Formula & Symmetry & System & Theory & Isotropic ¹⁷O hyperfine coupling a [MHz] & Axial ¹⁷O hyperfine coupling b (A∥ = a + 2b) [MHz] & Quadrupole coupling eQVzz/h of ¹⁷O [MHz] & Net spin on the atom (in its Voronoi cell) [electrons] \\
\hline
α-Al2O3 & R-3c & F on O's site next to Zn on Al's site, charge +1, spin 1/2, about C1 symmetry, nucleus: O with 3 Al at 1.84 to 1.95 Å and 1 Zn at 1.91 Å, 2.78 Å from the atom with the most spin & DD-PBE0 on HSE06 geometries & -4.95 & -4.32 & 2.64 & 0.022 \\